Simulation summary

We ran PBEsol on Mo self-diffusion along the coincidence interface of Mo(110) with TiN(001) (matched at 12:10 surface cells, rotated by 26.2°, TiN strained by -1.9% and -4.1%) (remark: the same calculation in r2SCAN missed its lab check; an idealized interface) and found that its migration barrier of the Mo vacancy (along [-111]) is 1.06 eV, its migration barrier of the Mo vacancy (along [1-12]) is 1.57 eV, its migration barrier of the Mo self-interstitial (along [-111]) is 1.06 eV and its migration barrier of the Mo self-interstitial (along [1-12]) is 1.06 eV. When Mo self-diffusion along the Σ11 (113)[1-10] symmetric tilt grain boundary in bcc Mo is calculated with RPBE (remark: the same calculation in r2SCAN missed its lab check), the migration barrier of the Mo vacancy (along [1-10]) is 1.09 eV, the migration barrier of the Mo vacancy (along [33-2]) is 1.09 eV, the migration barrier of the Mo self-interstitial (along [1-10]) is 0.81 eV and the migration barrier of the Mo self-interstitial (along [33-2]) is 1.03 eV. When Mo self-diffusion along the coincidence interface of Mo(110) with Ta-terminated WC-type TaN(0001) (near-coincidence 15:14 cell, rotated through 0.4°, TaN layer under 1.4% and -0.7% in-plane strain) is calculated with PBEsol (remark: the same calculation in r2SCAN missed its lab check; an idealized interface), the migration barrier of the Mo vacancy (along [-111]) is 1.30 eV and the migration barrier of the Mo vacancy (along [1-12]) is 1.02 eV.